Computed values

When Cu₄GdSc in Pmna, orthorhombic (SL with (m, n) = (2, 2)) is calculated with DFT (r2SCAN), the electronic density of states near the Fermi level (within about 0.4 eV) is 0.654 states/eV per atom, the spin polarization near EF is 2.35 % and the highest spin magnetic moment among all atomic sites is 7.177 μB.
When Y3PSbAs in P4/mmm (1 + 1 superlattice) is calculated with MS1 (remark: doubtful: the k-mesh, or the interpolation on it, may be too coarse), the electronic density of states near the Fermi level (within about 0.4 eV) is 0.096 states/eV per atom.
When MgZr₂ in R3̄m, rhombohedral is calculated with WC, the electronic density of states near the Fermi level (within about 0.4 eV) is 0.906 states/eV per atom.
We ran DFT-LDA on Al₃Nb₂Pt₃ in Pmmm, orthorhombic (SL with (m, n) = (1, 1)) and found that its electronic density of states near the Fermi level (within about 0.4 eV) is 0.723 states/eV per atom.